crystal	space group	system	method	remark	result	experiment
Ti2WMn3	P4/mmm, No. 123	-	DFT (PBEsol)	-	density of states within about 0.2 eV of the Fermi level 0.654 states/eV per atom; spin polarisation near the Fermi level -21.15 %; shear modulus (Hill average) 99.78 GPa; Young's modulus (Hill average) 261.6 GPa; elastic constant C11 440.2 GPa; elastic constant C12 142.0 GPa	-
TiCo7	Fm-3m, No. 225	-2.25% equibiaxial strain in (001), other strain components zero	MEAM (force field)	-	energy relative to the unstrained cell 15.24 meV/atom; mean in-plane stress, positive in tension -9.995 GPa	-
WBO4	I-4, No. 82	-	PET-OMat-S (machine-learned potential)	doubtful: it relaxed to a cell whose proportions differ from the given one's by over 8%; without LO-TO splitting	highest zone-center phonon frequency 1008 cm-1	-
chalcopyrite MgSiP2	I-42d	-3% uniaxial strain along [110]	GW (G0W0@r2SCAN)	-	calculated smallest direct gap 2.320 eV	unstrained MgSiP2 (chalcopyrite, I-42d): band gap = 2.03 eV (298 K, pseudodirect, E perpendicular to c, photoconductivity)
HgMnTe2	P3m1, No. 156	same cell size and shape as HgZnTe2	DFT (PBEsol)	-	reflectance at 589 nm 36.22 %; refractive index at 589 nm 3.576; extinction coefficient at 589 nm 1.220; refractive index at 193 nm 1.554; extinction coefficient at 193 nm 1.932	-
Be8ZrTa3	Fmmm, No. 69	-	PBEsol+SOC	-	density of states within about 0.4 eV of the Fermi level 0.390 states/eV per atom	-
Zr2FeZn3	P63/mmc, No. 194	-	MACE-MPA-0 (machine-learned potential)	-	lowest optical phonon at the zone centre (negative if imaginary) 91.90 cm⁻¹	-
C6Br3F3	C2/c, No. 15	-	r2SCAN+D3(BJ)	-	lattice constant a 10.10 Å; lattice constant b 12.91 Å; lattice constant c 7.065 Å; density 3.030 g/cm³; mean distance to the nearest neighbour 1.487 Å; β of the conventional cell 118.7 °	-
HfZr2PdNi3Sb4	Pm, No. 6	-	DFT (PBEsol)	-	density of states within about 0.4 eV of the Fermi level 0.492 states/eV per atom	-
CsNa2NbSe4	I-42m, No. 121	-	PET-MAD-S 1.6+D3(BJ) (machine-learned potential)	-	bulk modulus 21 GPa	-
In3AlN2Sb2	Pmm2, No. 25	-	PET-OMAD-S (machine-learned potential)	-	lowest optical phonon at the zone centre (negative if imaginary) -215.3 cm⁻¹	-
Cd7S2SeTe4	R3m, No. 160	-	r2SCAN meta-GGA	doubtful: the result may have an error that comes from the set-up or the analysis	mean distance from the Cd site to its first shell of neighbours 2.919 Å	-